Simulation summary

cubic MoRuV2 (Fm-3m)
functional: HSE06
calculated bandgap energy: 0.0 eV

orthorhombic CdPb2S3 (Immm)
functional: r2SCANh
calculated bandgap energy: 1.3 eV